Simulation summary

a-InGaZnO (In:Ga:Zn = 3:2:1), O atom (bonded to 3 In; 3.13 Å from the defect) at an O vacancy holding one H (charge -1; as H on metal; the missing O was bonded to 2 In, 1 Ga and 1 Zn; nearest metals Ga at 2.1 Å, In at 2.1 Å, Zn at 2.4 Å, In at 2.5 Å and In at 3.6 Å)
functional: r2SCAN meta-GGA
remark: not checked against measurements; a learned potential made the glass; metals trap two of the electrons, and in HSE06 such forms are almost never as stable as charge +1; includes a lasting rearrangement of the glass; without the cell's charged background, about 0.2 eV higher per unit of positive charge; with the core hole its sign may differ
initial-state O 1s core-level binding energy shift relative to the O average in the defect-free film: -0.74 eV
initial-state O 1s core-level binding energy shift relative to the same atom in the defect-free structure: -0.22 eV

bimolecular gas-phase exchange RhCl(PF3)2 + AlH3 → RhH(PF3)2 + AlH2Cl
functional: PBE0-D3(BJ)//ωB97X-D3(BJ)
remark: not checked against measurements
ΔrH(298 K): -67.0 kJ mol⁻¹

crystalline Si3Ge (P-4m2) with 1.9×10²⁰ cm⁻³ of B impurities at 1.56% Ge-site occupancy, chemically ordered alloy, periodic neutral impurities, r2SCAN lattice of the undoped host, spin-orbit coupling neglected
functional: LAK on r2SCAN geometries
remark: not checked against measurements
hole–dopant scattering potential (rms matrix element × cell volume) for states 0.40 Å⁻¹ apart and 0.08 eV from the band edge: 68 eV Å³

amorphous HfO2 with 6.7 OH/nm², methoxo(methyl)bis(methylcyclopentadienyl)hafnium adsorbed on a full inhibitor layer of bis(dimethylamino)dimethylsilane (bound by SiMe2(NMe2)2 + H* → SiC4H12N* + C2H7N; 1.7 per nm²), supercell area 1.19 nm², p_gas = 10 Pa
functional: transition-state theory on ωB97M-V//r2SCAN+rVV10
remark: not checked against measurements; one patch of a glass that a learned potential made; with estimated vibrations
common logarithm of the fraction of sites occupied by the intact molecule at equilibrium at 250 °C, disregarding reactions: -7.5

the reaction COH* → CO* + H* on Co(0001)
functional: r2SCAN+rVV10//rev-vdW-DF2
remark: the same calculation in rev-vdW-DF2 missed its lab check
activation energy from the adsorbed reactant: 0.99 eV

HZO (HfZrO4) (#7), B_i center, ordered alloy, lowest-energy configuration along the migration path
functional: DFT (PBEsol)
remark: a rival form or path lies close; not checked against measurements
P_min (q = +3, EF at VBM), lowest principal value of the elastic dipole tensor Pij (P > 0 for expansion): 0.4 eV
intermediate principal value of the elastic dipole tensor (positive = expansive) for charge state +3, Fermi level at the VBM: 11.7 eV
largest principal elastic dipole component, q = +3, Fermi level referenced to and set at the VBM (positive sign for lattice dilation): 19.0 eV

magnesia (MgO), As_i center, net charge +3 e
functional: HSE06 hybrid DFT
on-site IFC of As (softest axis): 31.8 eV/Å²
middle eigenvalue of the on-site force-constant matrix of As: 31.8 eV/Å²
largest eigenvalue of the on-site force-constant matrix of As: 43.5 eV/Å²

dried amorphous SiO2, with strained, exposed Si and 1.4 free OH per nm², surface O atom (bonded to Si, and to Si of the adsorbate; level with the adsorbate-free surface's top heavy atom) beside reacted SiPh(OMe)3 (split into C8H11O2Si (on O) and CH3O (on Si)), coverage 0.69 per nm²
functional: HSE06 ΔSCF on r2SCAN+rVV10 geometries
remark: its lab check passed, but had no case like this; one small patch, and a learned potential made the glass; the surface is metastable, as it has a lower form; other products may be lower
O 1s binding energy (referenced to the vacuum level of the adsorbate-free surface, calibrated to one measured line): 536.93 eV
binding energy offset of the oxygen 1s photoemission peak from the substrate's own peak: -1.22 eV

cleavage of the Si–Ge bond by aqueous HF2⁻ in the Si(GeH3)3-GeH3 cluster model of SiGe, with 3 extra explicit water molecules and 1 M etchant, via an associative route
functional: LC-ωPBE-D3(BJ)/SMD//B3LYP-D4
remark: this method missed its lab check; the change with temperature is unreliable; ωB97M-V's barriers for Ge and SiGe are far above those from measured etch rates
common logarithm of the transition-state theory (TST) rate per bond per second in 1 molar etchant at 80 °C: -7.0

Cl in place of one Ti atom 4.5 Å below the Si-terminated C49-TiSi2(021) surface, axes a < c < b, Cl relaxes off the site
functional: BEEF-vdW on rescaled rev-vdW-DF2 geometries
remark: the same calculation in rev-vdW-DF2 missed its lab check on pure metals; the real surface would probably be partly covered by its own adatoms; a host atom moved far off its site
substitutional formation energy E_f (μ_Cl from gaseous HCl minus 1/2 H2, μ_Ti from bulk solid Ti): 5.76 eV

ruthenium (0001) surface with an ordered (2×2) oxygen adlayer in hcp hollows at 1/4 monolayer coverage, reaction Ru(dmbd)(CO)3 → Ru(dmbd)(CO)2* + CO* (Ru(dmbd)(CO)3 = tricarbonyl(2,3-dimethylbutadiene)ruthenium), supercell area 1.01 nm², p_gas = 10 Pa
functional: transition-state theory on rev-vdW-DF2//r2SCAN+rVV10
remark: this method missed its lab check on sticking probabilities; the product can fall back, so it assumes a further step that takes 1 s
base-10 logarithm of the per-site net rate in s⁻¹ at 150 °C, assuming no competing reactions: 2.1
base-10 logarithm of the per-site net rate in s⁻¹ at 250 °C, assuming no competing reactions: 1.8
base-10 logarithm of the per-site net rate in s⁻¹ at 350 °C, assuming no competing reactions: 1.6
base-10 logarithm of the per-site net rate in s⁻¹ at 450 °C, assuming no competing reactions: 1.5

gas-phase ion-pair formation e⁻ + IrCp(NMe3) → Ir(NMe3)⁺ (rearranged) + Cp⁻ + e⁻
functional: PBE0-D3(BJ)//ωB97X-D3(BJ)
remark: not checked against measurements
0 K thermochemical limit for the reaction: 7.58 eV

MgCu2-type Al2La
functional: r2SCAN meta-GGA
remark: not checked against measurements
electron-phonon coupling strength λ: 0.661
transport electron-phonon coupling constant λtr: 0.635
logarithmic average phonon frequency ω_log: 15.0 meV

[Zn(C5H5N)(H2O)5]²⁺ dissolved in water, octahedral, singlet, ligand bound by 1 ring N; ligand, in any protonation state: pyridine
functional: ωB97M-V/SMD//B3LYP-D4 with no outer waters
Zn–ligand Wiberg bond order (ring N donor): 0.17
minimum zinc–water Wiberg bond index: 0.10
largest Wiberg index between zinc and any aqua ligand: 0.11

protonolysis reaction Pt(CH3)2(CO)2(g) + HCl(g) → Pt(CH3)Cl(CO)2(g) + CH4(g)
functional: transition-state theory with Eckart tunneling on PW6B95-D3(BJ)//ωB97X-D3(BJ)
remark: the same calculation in ωB97M-V missed its lab check on rates
log10(k∞/cm³ molecule⁻¹ s⁻¹) at 100 °C: -25.3
log10(k∞/cm³ molecule⁻¹ s⁻¹) at 200 °C: -22.8
log10(k∞/cm³ molecule⁻¹ s⁻¹) at 300 °C: -21.1
log10(k∞/cm³ molecule⁻¹ s⁻¹) at 400 °C: -19.9

CHCHC(O)CCHC* + O* → CCHC(O)CCHC* + OH* on Mo(110)
functional: optB88-vdW//rev-vdW-DF2
remark: not checked against measurements
ΔE_rxn (species adsorbed separately): 0.93 eV

Al(OMe)3 adsorbed on hydroxylated α-Al2O3(0001), with 15.3 bridging OH per nm², molecular adsorption, coverage 0.73 nm⁻²
functional: r2SCAN+rVV10
Q_Bader(adsorbate), net: 0.04 e
ΔE_vac on adsorption: 0.19 eV

cubic SiC (3C, F-43m) with 3.12% of the silicon atoms replaced by arsenic (1.5×10²¹ cm⁻³), neutral dopants in a periodic supercell, undoped r2SCAN lattice parameters, without SOC
functional: r2SCAN meta-GGA
remark: the same calculation in HSE06 missed its lab check
Drude effective mass of the dopant-free host with as many conduction electrons, modelled with rigid bands: 0.372 m_0
ħω_p (unscreened, undoped host in the RBA, equal electron density): 2.37 eV

an isolated pair of neutral K and Re atoms, lowest electronic state found, head-on collision, by centre-of-mass energy
functional: scalar-relativistic ωB97M-V
remark: not checked against measurements; lacks spin-orbit coupling, which matters here
classical turning point at 1 eV: 2.365 angstrom
classical turning point at 3 eV: 2.033 angstrom
classical turning point at 10 eV: 1.653 angstrom
classical turning point at 30 eV: 1.379 angstrom
classical turning point at 100 eV: 1.083 angstrom

rutile SnO2 (P42/mnm), interstitial Cl, in the lowest form on its migration path
functional: HSE06 hybrid DFT
remark: a rival form or path lies close; not checked against measurements
P_min (q = +1, EF at VBM), lowest principal value of the elastic dipole tensor Pij (P > 0 for expansion): 10.8 eV
intermediate principal value of the elastic dipole tensor (positive = expansive) for charge state +1, Fermi level at the VBM: 25.4 eV
largest principal elastic dipole component, q = +1, Fermi level referenced to and set at the VBM (positive sign for lattice dilation): 33.6 eV

MnP-type ruthenium monophosphide
functional: r2SCAN+rVV10//rev-vdW-DF2
remark: not checked against measurements; has imaginary modes
E_form (from solid Ru and black phosphorus): -0.64 eV per atom

HCN* → CH* + N* on the Hf/N-terminated HfN(100) surface
functional: RPBE//rev-vdW-DF2
remark: the program warned about an electronic state; a much lower path may exist
activation energy from the adsorbed reactant: 2.73 eV
transition-state level on the energy profile, with the gas-phase reactant as zero: 1.44 eV

w-BeO:Mg with Mg at 16.7% of cation sites, fully relaxed Be40Mg8O48 supercell, one special quasi-random structure
functional: r2SCAN+rVV10
remark: not checked against measurements
piezoelectrically stiffened longitudinal sound velocity along the c axis: 11.11 km s⁻¹

reaction cyclo[C(CH2CH3)CH2CH2CH2CH]* → cyclo[C(CH2CH3)CH2CH2CHCH]* + H* on Ni/Si-terminated NiSi(010) (axes b < a < c)
functional: RPBE//rev-vdW-DF2
activation energy from the adsorbed reactant: 1.39 eV
transition-state level on the energy profile, with the gas-phase reactant as zero: 1.00 eV

amorphous In-Zn-O with In:Zn = 1:3, O atom (bonded to 4 Zn; 3.83 Å from the defect) at an O vacancy (charge 0; the missing O was bonded to 1 In and 3 Zn; nearest metals In at 1.7 Å, Zn at 1.8 Å, Zn at 1.9 Å, Zn at 2.3 Å and Zn at 3.4 Å)
functional: HSE06 on r2SCAN geometries
remark: such values missed their lab check; a learned potential made the glass
¹⁷O NMR quadrupolar coupling parameter C_Q: 3.54 MHz

IGZO (InGaZnO4) (#10), Al_Ga-Zn_Ga associate, Ga and Zn ordered in rows, charge 0, spin 1/2, about Cs symmetry, nucleus: Zn with 4 O at 1.94 to 1.99 Å, part of the defect, 2.54 Å from the atom with the most spin
functional: HSE06 hybrid DFT
CQ(⁶⁷Zn): 7.54 MHz
electric field gradient asymmetry parameter: 0.16
atomic spin population (Voronoi partitioning): 0.006 electrons
s-projected spin magnetization within the atom's PAW sphere: -0.005 electrons
p-projected spin magnetization within the atom's PAW sphere: -0.005 electrons
integrated d spin density inside the atomic PAW sphere: 0.017 electrons

aqueous cleavage of the Si-N bond of Si(NH2)3-NHSiH3 (a cluster model of silicon nitride) by acetic acid, with 3 extra explicit water molecules and 1 M etchant, via an associative route
functional: r2SCAN-D4/SMD//B3LYP-D4
remark: this method missed its lab check
Gibbs energy change ΔG for forming the prereaction complex from the separated reactants at 25 °C: 0.6 kJ mol⁻¹
Gibbs free energy of the first transition state (Si-O bond formation and H transfer) relative to the separated reactants at 25 °C: 30.6 kJ mol⁻¹
ΔG of the first intermediate (adduct) vs. separated reactants at 25 °C: -17.5 kJ mol⁻¹
Gibbs free energy of TS2 (2 H transfers) relative to the separated reactants at 25 °C: -4.2 kJ mol⁻¹
Gibbs free energy change from the separated reactants to the second intermediate, an adduct, at 25 °C: -51.2 kJ mol⁻¹
Gibbs free energy of TS3 (Si-O bond formation) relative to the separated reactants at 25 °C: -0.4 kJ mol⁻¹

HfO2:La (Pca2₁, 6.25% cation-site substitution, 1.56% of O sites vacant for charge balance), zero pressure, single Hf30La2O63 SQS realization, uniform (no nucleation or domain walls) switching via Pbcm with through-plane O displacement past the cations
functional: HSE06 on r2SCAN+rVV10 geometries
remark: not checked against measurements
transition-state energy for polarization switching, relative to the initial polar state: 179.6 meV per formula unit

the gas-phase ion-pair formation e⁻ + Mn(allyl) → Mn⁺ + allyl⁻ + e⁻
functional: B2GP-PLYP-D3(BJ)//ωB97X-D3(BJ)
remark: not checked against measurements
0 K thermochemical limit for the reaction: 7.86 eV

Ge dangling bond (backed by three Si) with added H near the interface of SiO2 on relaxed Si0.75Ge0.25(001), 0.6 Å from interface 2 on the Si0.75Ge0.25 side
functional: HSE06 hybrid DFT
remark: one site in one model; a lower structure may be missing; this method missed its lab check
energy change upon passivation, with atoms supplied by or released as H2 molecules and the Fermi energy at the center of the Si0.75Ge0.25 bandgap (negative when exothermic): -0.88 eV

β-Si3N4(0001) with 6.0 OH and 6.0 NH per nm², reaction O-H* + Mo(NMe2)4 → O-Mo(NMe2)3* + HNMe2 (Mo(NMe2)4 = tetrakis(dimethylamido)molybdenum), 1.50 nm² cell, gas at 10 Pa
functional: transition-state theory on r2SCAN+rVV10
remark: this method missed its lab check on sticking probabilities; from a constrained structure, not a true saddle; the slab has a lower form; with estimated vibrations
base-10 logarithm of the per-site net rate in s⁻¹ at 150 °C, assuming no competing reactions: 0.1
base-10 logarithm of the per-site net rate in s⁻¹ at 250 °C, assuming no competing reactions: -0.7
base-10 logarithm of the per-site net rate in s⁻¹ at 350 °C, assuming no competing reactions: -1.2
base-10 logarithm of the per-site net rate in s⁻¹ at 450 °C, assuming no competing reactions: -1.6

missing O atom near the interface of amorphous SiO2 with amorphous InGaZnO4, atomistic model 2, a-SiO2 side, 0.5 Å from interface 2, local coordination 1 Si + 2 Zn, Fermi level at the valence band maximum of a-InGaZnO4, O2 molecule reference
functional: r2SCAN meta-GGA
remark: one site in one model; includes a wider rearrangement of the stack; not checked against measurements
formation energy for a defect charge of 0: 4.92 eV